Computed values

HSE06 predicts that an osmium interstitial in diamond cubic Si (charge +1, spin 1/2, about D2d symmetry, nucleus: Si with 4 Si at 2.35 Å, 5.95 Å from the atom with the most spin, mean of 4 alike) (remark: sensitive to the k-mesh; the isotropic part lacks core polarization) has a ²⁹Si principal hyperfine coupling constant (smallest in magnitude) of -6.11 MHz, a ²⁹Si principal hyperfine coupling constant (intermediate in magnitude) of -6.32 MHz and a silicon-29 hyperfine interaction along the principal axis of strongest coupling of -8.71 MHz. HSE06 gives carbon at the nitrogen position paired with boron at the silicon position in β-Si<sub>3</sub>N<sub>4</sub> (P6<sub>3</sub>/m, No. 176) (charge -1, spin 1/2, on the N site with 3 Si at a mean 1.73 Å, about Cs symmetry, nucleus: Si with 4 N at 1.71 to 1.75 Å, 4.1 Å from the atom with the most spin, mean of 2 alike) (remark: the isotropic part lacks core polarization) a ²⁹Si principal hyperfine coupling constant (smallest in magnitude) of -2.02 MHz, a ²⁹Si principal hyperfine coupling constant (intermediate in magnitude) of -2.18 MHz and a silicon-29 hyperfine interaction along the principal axis of strongest coupling of -3.45 MHz. HSE06 predicts that B on C's site next to F on C's site in 4H-SiC (P63mc) (4H polytype, charge +1, spin 1/2, on the quasi-cubic site of C and the quasi-cubic site of C, about C1 symmetry, nucleus: Si with 4 C at 1.87 to 1.89 Å, 2.91 Å from the atom with the most spin) (remark: this charge is never the stable one; the isotropic part lacks core polarization) has a ²⁹Si principal hyperfine coupling constant (smallest in magnitude) of -29.3 MHz, a ²⁹Si principal hyperfine coupling constant (intermediate in magnitude) of -30.3 MHz and a silicon-29 hyperfine interaction along the principal axis of strongest coupling of -35.4 MHz. HSE06 predicts that chromium at the silicon position in α-quartz SiO<sub>2</sub> (P3<sub>2</sub>21, No. 154) (charge -1, spin 3/2, about C2 symmetry, nucleus: Si with 4 O at 1.57 to 1.63 Å, 3.2 Å from the atom with the most spin, mean of 2 alike) (remark: the isotropic part lacks core polarization) has a ²⁹Si principal hyperfine coupling constant (smallest in magnitude) of -7.60 MHz, a ²⁹Si principal hyperfine coupling constant (intermediate in magnitude) of -8.14 MHz and a silicon-29 hyperfine interaction along the principal axis of strongest coupling of -10.1 MHz.